First-principles data

compound; space group; case; theory; remark; result
In2GaAlO6; P-6m2; -; WC; -; "computed widest gap in the density of states around E_F 1.733 eV; computed electronic gap between occupied and empty levels 1.733 eV"
ZrVC2; R-3m; (11-20) surface, 9.3 Å film; DFT-PBEsol; -; N(E) within ~0.2 eV of E_F 0.473 states/eV per atom
Mo(111) surface; -; film thickness 6.3 Å; revPBE; -; N(E) within ~0.2 eV of E_F 1.056 states/eV per atom
NiRh2S4; No. 227; -; DFT (LDA); doubtful: the average over energy may be far from the value at the Fermi level itself, and can even change the other way; N(E) within ~0.4 eV of E_F 0.625 states/eV per atom
NaCl-type ScBi(110) surface; -; film thickness 12.6 Å; DFT-PBEsol; -; "average nearest-neighbor distance 2.932 Å; distance between the top and bottom atomic planes of the slab 11.01 Å; minimum distance between any two atoms 2.853 Å"
Co3Pd4; C2/m; (100) surface, 15.7 Å film; DFT (LDA); -; "N(E) within ~0.2 eV of E_F 1.165 states/eV per atom; spin polarisation in the vicinity of the Fermi level -74.39 %; max. atomic spin moment m_s 1.911 μ_B"
CuPt-ordered In0.5Al0.5P(11-20) surface; No. 160; film thickness 6.1 Å; DFT-r2SCAN; -; electron affinity (EA) 4.8 eV
HfGeTi2O8; No. 143; -; DFT-PBEsol; -; "density ρ 2.688 g/cc; average nearest-neighbor distance 1.786 Å; cell parameter a 5.914 Å; c-axis lattice parameter 9.684 Å; mean bond length at the Ge site for 4-fold coordination 1.738 Å; mean bond length at the Hf site for 4-fold coordination 1.924 Å"
Zr2NbCN2; No. 44; -; PET-MAD-S 1.6 (machine-learned potential); -; "Voigt–Reuss–Hill shear modulus 141.1 GPa; E_VRH 350.3 GPa; Poisson's ratio (Voigt–Reuss–Hill average) 0.241; speed of sound (longitudinal, polycrystalline) 7.538 km s⁻¹; polycrystalline transverse sound velocity 4.400 km s⁻¹; θ_D from elastic constants 635.0 K"
B2 MgLi(110) surface; -; film thickness 19.4 Å; DFT-PBEsol; -; surface energy σ 0.7 J/m²
TiVO4; No. 8; -; DFT (LDA); -; volume 11 Å3/atom
In3AlGa2Se6; -; sheet; DFT-PBE; doubtful; ionisation energy 6.1 eV
L10 TiAl; -; -; DFT-PBEsol; -; volume 16 Å3/atom
ordered ZnS0.5Se0.5; No. 186; -; DFT-r2SCAN; -; "computed widest gap in the density of states around E_F 2.078 eV; computed electronic gap between occupied and empty levels 2.078 eV"
Pd; -; neutral native Pd interstitial (Pd_i), 27-atom supercell; DFT (LDA); doubtful; N(E) within ~0.4 eV of E_F 1.442 states/eV per atom
ordered W0.5Mo0.5Ni2(100) surface; No. 12; film thickness 11.4 Å; PET-OMat-S (machine-learned potential); -; surface energy σ 2.5 J/m²
Pd4S(100) surface; No. 114; film thickness 5.1 Å; DFT-PBE; -; surface energy σ 1.0 J/m²
NiHgAl4(11-20) surface; No. 166; film thickness 8.3 Å; DFT (LDA); doubtful: it includes the strain energy of another functional's geometry; surface energy σ 1.5 J/m²
La2MgIn9; No. 164; neutral Mg antisite on the In site (MgIn) (next to 8 In, 3 La and 1 Mg), 36-atom supercell; DFT-r2SCAN; -; "mean outward relaxation of the nearest neighbours around the defect -0.024 Å; max. displacement of host atoms 0.103 Å"
NaSrAs(10-10) surface; No. 189; film thickness 6.7 Å; PBE0@PBE; -; computed bandgap energy 1.5 eV
BaPbHfZrO6; No. 47; -; DFT-PBE; doubtful; m_e* 0.66 m_0
CuBS2; I-42d; Ge substituting for B, 1 in 8; DFT-r2SCAN; -; substitution energy E_sub 2.1 eV
ordered Zr0.5Ti0.5O2(010) surface; No. 13; film thickness 11.0 Å; DFT-PBE; -; surface energy σ 1.5 J/m²
ordered Mg0.75Zn0.25O; No. 156; substitutional In on the Zn site (InZn), substitution level 1/4; DFT-PBE; doubtful; "total magnetization of the cell 0.117 μ_B; max. atomic spin moment m_s 0.018 μ_B"